Ge₃Si₁₁ (#160), uniaxial ε_[11̄00] = +2.4%, ε⊥ = 0
functional: HSE06
avg. NN distance rNN: 2.375 Å
min. Ge–1NN distance: 2.401 Å
longest Ge bond length in the first coordination shell: 2.420 Å

tetradymite-type Bi₂Te₂Se (#166), applied [112̄0]–[11̄00] shear of +1.8%
functional: r²SCAN+D3(BJ)
avg. NN distance rNN: 3.045 Å
min. Bi–1NN distance: 3.034 Å
longest Bi bond length in the first coordination shell: 3.103 Å

LuSbO₄ (#65), in the unit cell of ScSbO₄
functional: r²SCAN
avg. NN distance rNN: 1.970 Å
mean Lu-site bond distance (CN = 6): 2.135 Å

ordered In₀.₅Ga₀.₅BAs₂ (#38), in the unit cell of InGaB₂P₄
functional: GGA-PBEsol
avg. NN distance rNN: 2.132 Å
average first-shell bond length around the As site: 2.115 Å

RhSrSi (#129), in the unit cell of SrCoSi
functional: r²SCAN
avg. NN distance rNN: 2.612 Å
mean Rh-site bond distance (CN = 4): 2.334 Å

ordered PbGe₀.₅Si₀.₅O₄ (#12), in the unit cell of Sn₂GeSiO₈
functional: r²SCAN
avg. NN distance rNN: 1.832 Å
mean Pb-site bond distance (CN = 6): 2.091 Å

HfZrMoAu (P4mm), on the lattice of HfZrMoRh
functional: r²SCAN
avg. NN distance rNN: 2.817 Å
mean Au-site bond distance (CN = 8): 2.911 Å

CsAg2Br3 (Immm), on the lattice of CsAg2Cl3
functional: HSE06
avg. NN distance rNN: 2.805 Å
average first-shell bond length around the Br site: 2.744 Å

RbInO2 (R-3m), +3% uniaxial strain along [0001], other dimensions held
functional: r²SCAN
avg. NN distance rNN: 2.410 Å
min. Rb–1NN distance: 2.898 Å
longest Rb bond length in the first coordination shell: 2.898 Å

Rh₂Zr (#227), in the unit cell of ZrCo₂
functional: r²SCAN
avg. NN distance rNN: 2.557 Å
mean Rh-site bond distance (CN = 6): 2.418 Å

CrMgTeO₆ (#149)
functional: GGA-PBEsol
remark: doubtful
avg. NN distance rNN: 1.935 Å
cell length c: 4.500 Å
mean Cr-site bond distance (CN = 6): 1.904 Å

SnIrSe₄ (#12), +1.6% (100) biaxial strain, out-of-plane dimension fixed
functional: r²SCAN+D3(BJ)
avg. NN distance rNN: 2.532 Å
min. Sn–1NN distance: 2.728 Å
longest Sn bond length in the first coordination shell: 2.741 Å

KAcSe₂ (#166), in the unit cell of AcTlSe₂
functional: r²SCAN
avg. NN distance rNN: 3.197 Å
mean K-site bond distance (CN = 6): 3.398 Å

Cu₂MgSrGe₂ (#164), in the unit cell of SrMgZn₂Ge₂
functional: r²SCAN
avg. NN distance rNN: 2.686 Å
mean Cu-site bond distance (CN = 3): 2.487 Å

GaNaSe₂ (#164), in the unit cell of NaAlSe₂
functional: r²SCAN
avg. NN distance rNN: 2.685 Å
mean Ga-site bond distance (CN = 6): 2.597 Å

WS2 (P63/mmc), on the lattice of WSe2
functional: r²SCAN+rVV10
avg. NN distance rNN: 2.440 Å
mean S-site bond distance (CN = 3): 2.440 Å

Zn₂La₂PSbO₂ (#99), uniaxial ε_[100] = +3%, ε⊥ = 0
functional: r²SCAN
avg. NN distance rNN: 2.471 Å
min. La–1NN distance: 2.376 Å
longest La bond length in the first coordination shell: 2.430 Å

Al₃Li₂NiY₃ (#189), in the unit cell of Y₃NiZn₂Al₃
functional: r²SCAN
avg. NN distance rNN: 2.707 Å
mean Li-site bond distance (CN = 9): 2.920 Å

Li₂KF₃ (#71), +1.6% (010) biaxial strain, out-of-plane dimension fixed
functional: HSE06
avg. NN distance rNN: 2.065 Å
min. K–1NN distance: 2.687 Å
longest K bond length in the first coordination shell: 3.529 Å

pyrite PtN₂, uniaxial ε_[001] = +1.5%, ε⊥ = 0
functional: r²SCAN
avg. NN distance rNN: 1.640 Å
min. N–1NN distance: 1.418 Å
longest N bond length in the first coordination shell: 1.418 Å

LiSr₂Si (#38), in the unit cell of Sr₂CuSi
functional: r²SCAN
avg. NN distance rNN: 2.767 Å
mean Li-site bond distance (CN = 2): 2.411 Å

ordered Cd₀.₅Zn₀.₅Se₀.₅Te₀.₅ (#160), in the unit cell of HgZnSeTe
functional: GGA-PBEsol
avg. NN distance rNN: 2.592 Å
mean Cd-site bond distance (CN = 4): 2.715 Å

AgAu₃La₂ (#25), in the unit cell of La₂Au₃Cu
functional: r²SCAN
avg. NN distance rNN: 2.849 Å
mean Ag-site bond distance (CN = 3): 2.645 Å

wurtzite-derived Mg₂PN₃, +2% (100) biaxial strain, out-of-plane dimension fixed
functional: r²SCAN
avg. NN distance rNN: 1.793 Å
min. Mg–1NN distance: 2.090 Å
longest Mg bond length in the first coordination shell: 2.156 Å

WNb₃ (#223), applied [001]–[110] shear of +3.38%
functional: r²SCAN
avg. NN distance rNN: 2.675 Å
min. Nb–1NN distance: 2.610 Å
longest Nb bond length in the first coordination shell: 3.233 Å

ordered In₀.₆Ga₀.₄P₀.₄As₀.₆ (#5), in the unit cell of In₃Ga₂P₂Sb₃
functional: r²SCAN
avg. NN distance rNN: 2.561 Å
mean As-site bond distance (CN = 4): 2.670 Å

Al₂CuNiCo (#156), applied [0001]–[11̄00] shear of +3%
functional: r²SCAN
avg. NN distance rNN: 2.375 Å
min. Ni–1NN distance: 2.316 Å
longest Ni bond length in the first coordination shell: 2.631 Å

TaTi₂WC₄ (#160), in the unit cell of WTi₂VC₄
functional: r²SCAN
avg. NN distance rNN: 2.139 Å
mean Ta-site bond distance (CN = 6): 2.169 Å

ordered HfS₀.₅Se₁.₅ (#2), in the unit cell of Ti₂SSe₃
functional: r²SCAN+rVV10
avg. NN distance rNN: 2.549 Å
mean Hf-site bond distance (CN = 6): 2.587 Å

Al₅Mo₃ (#65), in the unit cell of Ta₃Al₅
functional: r²SCAN
avg. NN distance rNN: 2.721 Å
mean Mo-site bond distance (CN = 12): 2.854 Å

Ga₂Cu₂MgSr (#164), in the unit cell of SrMgAu₂Ga₂
functional: r²SCAN
avg. NN distance rNN: 2.768 Å
mean Cu-site bond distance (CN = 7): 2.691 Å

Hf4TiS6Se4 (P3m1), +1% uniaxial strain along [1-100], other dimensions held
functional: r²SCAN+D3(BJ)
avg. NN distance rNN: 2.551 Å
min. Se–1NN distance: 2.589 Å
longest Se bond length in the first coordination shell: 2.667 Å